Simulation summary

When V_O + F near the Al$_{2}$O$_{3}$/Ge(001) interface (0.4 Å inside the amorphous Al$_{2}$O$_{3}$ layer from interface 1, the top (001) Ge face) is calculated with r2SCAN (remark: one site in one model; a metastable level in HSE06; includes a wider rearrangement of the stack; the same calculation in HSE06 missed its lab check), the (+1/0) charge transition level above the Ge VBM is 0.21 eV.
When a germanium vacancy (V_Ge) in the vicinity of the Ge(001)-HfO$_{2}$ interface (interface 1: upper (001) face of Ge next to HfO$_{2}$, distance into Ge: 1.8 Å, site coordination: 4 Ge) is calculated with TASK (remark: one site in one model; one charge is only metastable; the defect moves or rebonds away from this site; includes a wider rearrangement of the stack; the same calculation in HSE06 missed its lab check), the (+4/+3) charge transition level above the Ge VBM is -0.28 eV and the (+3/+2) charge transition level above the Ge VBM is -0.01 eV.
We ran HSE06 on V_O + N near the GeO$_{2}$/Ge(001) interface (within non-crystalline GeO$_{2}$, 0.4 Å from interface no. 1) (remark: one site in one model; a metastable level; this method missed its lab check) and found that its (+1/0) charge transition level above the Ge VBM is 0.14 eV.